Simulation summary

We ran hybrid DFT (HSE06) on K4SeS3 (P3m1) and found that its calculated bandgap is 2.49 eV.
When Sc₂Al₃ (P4/m) is calculated with DFT (PBEsol), the bulk resistivity at room temperature is 42.7 μΩ-cm.
When Cd₄SnGeO₈ (C2/m) ((010) in-plane biaxial strain of +1%) is calculated with HSE12, the calculated direct band gap is 2.377 eV, the E_strain is 1.839 meV per atom and the average of the two in-plane principal stresses (tension taken as positive) is 2.236 GPa.
When Lu₂Si₂Se₇ (C2/m) is calculated with DFT (PBEsol), the volume per atom is 26.7 Å3/atom.
We ran TM on Al3BN2P2 (P3m1) and found that its calculated bandgap is 0.00 eV.
When Mg₄LaAg (P4/mmm) is calculated with DFT (r2SCAN), the unit cell dimension a is 3.403 angstrom, the unit cell dimension c is 12.21 angstrom, the mass density is 4.040 g/cc and the average nearest-neighbor distance ⟨d_NN⟩ is 3.045 angstrom.
We ran hybrid DFT (HSE06) on MgCd₂ZnTe₄ (Pmm2) and found that its maximum zone-centre phonon frequency ω_max of the modelled cell is 251.1 cm⁻¹ and its Cd₃ZnTe₄–Mg₃ZnTe₄ mixing energy (Pmm2 endmembers as reference) is 0.404 meV per atom.
We ran DFT (r2SCAN) on Ag2CdZrS4 (I-42m) (remark: without LO-TO splitting) and found that its highest optical phonon frequency at Γ is 362 cm⁻¹.
When RuCuZnSn (F-43m) is calculated with r2SCAN+SOC, the heat of formation is 0.05 eV/atom.
When VN₂F₄ (P-1) is calculated with HSE06+D3(BJ), the lowest Γ-point phonon frequency excluding acoustic modes (imaginary reported as negative) is 27.01 cm⁻¹.
When Y₂AgSi (Fm-3m) (cell parameters taken from La₂AgSi) is calculated with WC, the average DOS within approximately ±0.2 eV of the Fermi level is 0.906 states/eV per atom and the average v_F is 2.835 10⁵ m/s.
We ran DFT (PBEsol) on Cs₃Au₂I (Immm) and found that its volume per atom is 49.1 Å3/atom.